Calculated properties

Task: estimate the r2SCAN meta-GGA result for SiO2 [P3121] (α-quartz structure, in uniaxial strain normal to (11-20), lateral lattice held).
Answer: volumetric strain at a tensile strain of 30% 30.0 %, volumetric strain at a tensile strain of 30.8% 30.8 %, volumetric strain at a tensile strain of 31.5% 31.5 %, volumetric strain at a tensile strain of 32.2% 32.3 %, volumetric strain at a tensile strain of 33% 33.0 % and volumetric strain at a tensile strain of 33.8% 33.8 %

Task: estimate the GGA-PBEsol result for Al at the Cu(111)/TiN(111) coincidence interface with N-terminated TiN (one impurity atom per 0.66 nm², near-coincidence match of 4:3 surface cells, in-plane rotation 30°, misfit accommodated by straining TiN -2.4% and -2.4%) (remark: the same calculation in r2SCAN missed its lab check; an idealized interface, with no sites tried inside the TiN).
Answer: Rice-Wang strengthening energy per solute atom (positive = strengthening, negative = embrittling), solute remaining on the Cu surface 0.45 eV

Task: estimate the DD-r²SCAN result for a defect pair of Pd at a substitutional site and H at an interstitial site in diamond cubic elemental silicon [Fd$\bar{3}$m, #227] (total spin moment of 1 μB in the 0 charge state and 0 μB in the -1 charge state) (remark: the spin is unsure; one vibration describes it poorly; such barriers missed their lab check, and real ones can be far lower).
Answer: E$_b$,n (classical, CC diagram, q = 0 before capture) 0.33 eV and electron capture barrier from Marcus theory (initial charge state 0) 0.05 eV

Task: estimate the r2SCAN meta-GGA result for a Zn atom (bonded to 4 O; 2.45 Å from the defect) at interstitial H (charge +1; as a hydroxyl; nearest metals Zn at 2.4 Å, Zn at 2.5 Å, Zn at 2.5 Å, Zn at 2.5 Å and In at 2.6 Å) in amorphous In-Zn mixed oxide with a molar In-to-Zn ratio of 1:3 (remark: not checked against measurements; a learned potential made the glass; without the cell's charged background, about 0.2 eV higher per unit of positive charge; with the core hole its sign may differ).
Answer: Zn 1s BE shift (initial state only) vs. mean Zn BE of the defect-free film 0.13 eV and initial-state Zn 1s core-level binding energy shift relative to the same atom in the defect-free structure -0.03 eV

Q: What does r2SCAN meta-GGA give for a Sr-on-Hf substitution in monoclinic hafnium dioxide [P2$_1$/c, #14]?
A: The unpaired-spin count for q = +2 is 0.0, the unpaired-spin count for q = 0 is 0.0, the unpaired-spin count for q = -1 is 1 and the unpaired-spin count for q = -2 is 0.0.

Q: What does r2SCAN meta-GGA give for a defect pair of a Si-on-Ga substitution and the O vacancy in indium gallium zinc oxide [P2/m, #10] (Ga and Zn ordered in rows, charge +1, C1 but nearly Cs symmetry, local vibrational mode: the 4th highest of 4, mostly of atoms other than the defect's Si) (remark: its lab check passed, but had no case like this)?
A: The harmonic vibrational wavenumber is 814 cm⁻¹ and the ω$_{harm}$ (defect ²⁸Si → ³⁰Si) is 812 cm⁻¹.

Q: What does DFT-LDA give for the 4-formula-unit perovskite SrTiO$_3$ cell containing 2 Nd in place of Sr and 1 vacant Sr site (minimum-energy configuration among those sampled, fully optimized, Cm symmetry, a ≤ b ≤ c in pseudocubic notation) (remark: not checked against measurements; the cell is polar, so this may be a frozen ferroelectric's response; omits the quantum motion that keeps real SrTiO3 non-polar; includes local shifts around the defects)?
A: The P$_{ionic}$ from formal oxidation states is 7.6 μC cm⁻².

Task: estimate the r²SCAN + defect scattering theory result for the Al self-interstitial in ruthenium monoaluminide [Pm$\bar{3}$m, #221] (displacing one Ru atom from its lattice site) (remark: not checked against measurements; may not be converged with the cell's size; less reliable, as a host atom has left its site; may depend on the cell's size).
Answer: residual resistivity per atomic percent in the dilute limit 21.6 μΩ cm per at.%

Task: estimate the LAK on r²SCAN geometries result for an O atom (bonded to 3 In and 1 Zn; 2.86 Å from the defect) at an O vacancy (charge +2; the missing O was bonded to 3 In and 1 Zn; nearest metals Zn at 2.1 Å, In at 2.5 Å, In at 2.8 Å, In at 2.9 Å and Zn at 3.2 Å) in amorphous multicomponent oxide with In, Ga and Zn cations in a mole ratio of 5:1:3 (remark: such values missed their lab check; a learned potential made the glass; includes a lasting rearrangement of the glass).
Answer: ¹⁷O quadrupolar coupling constant C_Q 1.11 MHz

Q: What does HSE06 ΔSCF on r²SCAN+rVV10 geometries give for a surface In atom (bonded to 4 O, and to Cl of the adsorbate; 0.9 Å below the adsorbate-free surface's top heavy atom; one of 2 alike) beside the adsorbed product of the step MoO2Cl2 → MoO2Cl* + Cl* on bare bixbyite In2O3(111) (coverage 0.56 per nm²) (remark: its lab check passed, but had no case like this; its calibration, in a metal, may not carry over; the product may have lower forms)?
A: The binding energy E$_b$ of the indium 3d5/2 level with respect to the vacuum level of the surface without adsorbates (calibrated to one measured line) is 449.91 eV.

Q: What does transition-state theory on rev-vdW-DF2//r²SCAN+rVV10 give for the reaction aniline → NHPh* + H* (by N-H scission, opening one of the surface's Si-Ge bonds) on Si0.5Ge0.5(100), with OH on each dimer's Si and H on its Ge, on alternate sides of the row (1.22 nm² supercell, gas pressure 10 Pa) (remark: this method missed its lab check on sticking probabilities; a higher saddle may lie on the way; one random arrangement of the alloy; the product can fall back, so it assumes a further step that takes 1 s)?
A: The log10 of the net rate per site in s⁻¹ at 150 °C, ignoring competing reactions is -5.3, the log10 of the net rate per site in s⁻¹ at 250 °C, ignoring competing reactions is -6.8, the log10 of the net rate per site in s⁻¹ at 350 °C, ignoring competing reactions is -7.9 and the log10 of the net rate per site in s⁻¹ at 450 °C, ignoring competing reactions is -8.7.

Task: estimate the r²SCAN-D4/SMD//B3LYP-D4 result for the splitting of SiH$_2$(GeH$_3$)-GeH$_3$ (model cluster for SiGe) at its Si–Ge bond by the OH⁻ anion together with the N(CH$_3$)$_4$⁺ cation in aqueous medium (associative mechanism, 3 additional explicit waters, preformed etchant complex at 1 mol/L) (remark: this method missed its lab check; the change with temperature is unreliable; a structure keeps a stray imaginary mode; the vibrations don't confirm a saddle; ωB97M-V's barriers for Ge and SiGe are far above those from measured etch rates).
Answer: log10 k (Eyring, per bond, k in s⁻¹, 80 °C, 1 M preassociated etchant) 3.9